Computed values

Cl₆TiV (#162), ε_[0001] = +0.8%, uniaxial; PBE+D3(BJ); V/N 23.6 A^3/atom
F₆LiNiV (#102); DFT (r2SCAN); net magnetic moment μ 0.00 μB per atom
NbNi₂Si₄Zr (#47); DFT-PBE; average DOS within approximately ±0.2 eV of the Fermi level 0.892 states/eV per atom
Ge₂NiPt₃Si₂ (#6); DFT-PBE; average DOS within approximately ±0.2 eV of the Fermi level 0.303 states/eV per atom
ordered Ge₀.₅Si₀.₅O₂ (#65), ε_[010] = +1%, uniaxial; rigid-ion Morse (force field); strain energy 1.275 meV per atom; stress along the uniaxial loading direction (positive for tension) 4.572 GPa
HfPdSi (#62), +0.75% [001]/[010] shear strain; PET-MAD-S 1.6 (machine-learned potential); strain energy 0.273 meV per atom; τ 0.717 GPa
AuCuO₂ (#166); DFT-PBE; density 8.250 g/cc; average distance from each atom to its closest neighbor 1.911 Å; lattice parameter a 3.536 Å; lattice constant c 16.31 Å; average Au-site bond length (6 nearest neighbors) 2.238 Å
GeO₄Ti (#65), +2% (100) biaxial strain; PET-MAD-S 1.6 (machine-learned potential); strain energy 13.54 meV per atom; mean in-plane stress (negative in compression) 10.61 GPa
cubic spinel cadmium dichromium tetraoxide, spin polarization neglected; DFT (LDA) (remark: doubtful: it includes the strain energy of another functional's geometry); ΔE vs. ferromagnetic start 960.7 meV per Cr atom
LaTiAl2O6 (Imm2), on the lattice of LaYAl2O6; DFT (r2SCAN); net magnetic moment μ 0.10 μB per atom
AgF₆Na₅ (#10), ε_[100] = +0.8%, uniaxial; DFT-PBE; strain energy 0.130 meV per atom; stress along the uniaxial loading direction (positive for tension) 0.481 GPa
HfZrSiGe (Pm), -2% biaxial strain in the (001) plane; DFT-PBEsol; V/N 17.1 A^3/atom